W(110) (clean surface), reaction MoCp2H2 → MoH(C5H5)2* + H* (MoCp2H2 = bis(cyclopentadienyl)dihydridomolybdenum) at a full inhibitor layer of butanethiol (bound by BuSH → C4H9S* + ½ H2; 6.1 per nm²), 1.48 nm² cell, gas at 10 Pa by transition-state theory on rev-vdW-DF2//r2SCAN+rVV10 (remark: not checked against measurements; from a constrained structure, not a true saddle; other bonds change too; the inhibitors move aside, over an unknown barrier; with estimated vibrations) -> log10 of the first-order rate constant for reaction of the adsorbed species, in s⁻¹, at 250 °C -57.7
a-HfO2 slab with 6.7 surface OH per nm², reaction Hf(NEtMe)4 → Hf(NEtMe)3* + NEtMe* (Hf(NEtMe)4 = tetrakis(ethylmethylamido)hafnium), 1.19 nm² cell by r2SCAN+rVV10 (remark: one patch of a glass that a learned potential made) -> dTS(Hf–O) of the bond formed in the reaction 2.34 angstrom, dTS(N–Hf) of the bond formed in the reaction 2.23 angstrom, Hf–N separation at the saddle point for the bond that breaks 2.99 angstrom, TS imaginary frequency (lower bound) 46 cm-1